When Pb2GeSn (Pmm2) is calculated with SOGGA11, the computed band gap is 0.00 eV.
When Ga7AlS8 (P3m1) (-0.5% uniaxial strain along [11-20]) is calculated with PET-MAD-S 1.6+D3(BJ) (machine-learned potential) (remark: without LO-TO splitting), the highest zone-center phonon frequency is 447 cm⁻¹.
When CGe4Si (P3m1) is calculated with r2SCAN, the formation energy is 0.41 eV per atom.
When ordered Cd0.5Zn0.5Te (P3m1) is calculated with PET-OMAD-S (machine-learned potential), the volume is 31.1 Å³ per atom.
We ran PBEsol on CrSbF6 (R-3) (remark: doubtful: two programs disagree under PBEsol) and found that its volume is 15.1 Å³ per atom.
When BaBi2Ca2 (P-3m1) is calculated with HISS, the computed band gap is 1.79 eV.
When MgPd2Ru (P4/mmm) is calculated with HSE06, the computed band gap is 0.00 eV.
We ran LDA on MgB2SeS3 (Cm) (+2.25% biaxial strain in the (100) plane, other dimensions held) and found that its energy relative to the unstrained cell is 6.552 meV/atom and its mean in-plane stress, positive in tension is 2.745 GPa.
When CaAg2Si2 (I4/mmm) is calculated with r2SCAN, the resistivity from phonons at 300 K (in the basal plane) is 10.74 μΩ cm, the resistivity from phonons at 300 K (along c) is 6.808 μΩ cm, the electron-phonon coupling constant λ is 0.248 and the electrons' mean free path at 300 K is 17.14 nm.
When ordered Ba0.5Ca0.5Ge2S5 (P1) is calculated with RS-DDH, the computed smallest direct gap is 1.769 eV.
We ran r2SCAN on RbCdCl2Br (P4/mmm) and found that its volume is 30.0 Å³ per atom.
When Fe2Zn3 (P-3m1) is calculated with MS-PBEl, the density of states within about 0.2 eV of the Fermi level is 0.541 states/eV per atom, the spin polarisation near the Fermi level is -27.54 % and the largest spin moment on one atom is 2.470 μB.
When MoNbS6V (Cm) ((001)-plane biaxial strain: +2%) is calculated with r2SCAN+D3(BJ) (remark: without LO-TO splitting), the highest zone-center phonon frequency is 412 cm⁻¹.
We ran r2SCAN on Au3Pt (P4/mmm) and found that its lattice constant a is 2.894 Å, its lattice constant c is 8.078 Å, its density is 19.30 g/cm³ and its mean distance to the nearest neighbour is 2.853 Å.
When MoP3TaZr (R3) is calculated with r2SCAN, the formation energy is -1.01 eV per atom.
When Ir3NbW2 (P4/mmm) is calculated with PBEsol+DMFT, the computed band gap is 0.00 eV.